DFT results

BiSbSTe₂, ultrathin sheet, two monolayers stacked with a 180° twist, tellurium above tellurium / HSE06@PBE (remark: doubtful) / EA: 4.08 eV
InSbSe₂Te, ultrathin sheet, double layer, interlayer rotation 180°, Te at the Se top site / PBE+D4+SOC (remark: doubtful) / EA: 5.51 eV
MoSSe, ultrathin sheet / PBE+D3(BJ) (remark: doubtful) / EA: 3.56 eV
GaSe, sheet, two layers, turned 180°, Se over a hollow / PBE+D3(BJ) / EA: 3.99 eV
BiSbSe₃, ultrathin sheet, untwisted bilayer, Se over a subsurface Se site of the other layer / HSE06+D3(BJ) (remark: doubtful) / EA: 4.87 eV
Bi₂SeTe₂, ultrathin sheet, 2L, parallel, top-layer Te over bottom-layer Bi / HSEsol (remark: doubtful) / EA: 5.25 eV
PbSe, sheet, two layers, turned 180°, Pb over a hollow / rVV10 (remark: doubtful) / EA: 5.78 eV
BiSbTe₃, ultrathin sheet, two monolayers stacked with a 180° twist, tellurium above tellurium / DFT (LDA) / EA: 4.62 eV
Bi2Te3, sheet, two layers, parallel, Te over Te / PBE+D3(BJ) / EA: 4.31 eV
WSSe, ultrathin sheet, double layer, interlayer rotation 180°, S at the Se top site / PBE+D3(BJ) (remark: doubtful) / EA: 3.26 eV
WS₂, ultrathin sheet, two monolayers stacked with a 180° twist, sulfur above sulfur / PBE+D3(BJ) / EA: 3.81 eV
BiSbSeTe₂, ultrathin sheet, 2L, parallel, top-layer Te over bottom-layer Sb / DFT (LDA) (remark: doubtful) / EA: 4.72 eV
SnS₂, ultrathin sheet, 2L, parallel, top-layer S over bottom-layer Sn / DFT (r2SCAN) / EA: 5.39 eV
ZrS₂, ultrathin sheet, 2L, parallel, top-layer S over bottom-layer Zr / HSEsol / EA: 5.30 eV
SrPbPI, sheet / hybrid DFT (HSE06) (remark: doubtful) / EA: 4.84 eV
MoTe₂, ultrathin sheet, bilayer, parallel stacking, Te above a hollow site / DFT (LDA) (remark: doubtful) / EA: 3.99 eV